DFT results

SrF2(111) slab, top Sr atom (originally bonded to 7 F) carrying 2 NH2 (the surface has 2 F fewer), 1.29 nm² surface cell by r²SCAN+rVV10 -> atomic charge of Sr from Bader analysis 1.69 e, total net charge on the ligands (Bader) -1.61 e, distance the Sr atom is displaced outwards 0.01 Å, length of the shortest bond between Sr and a surface atom 2.47 Å, no. of Sr-surface bonds left 5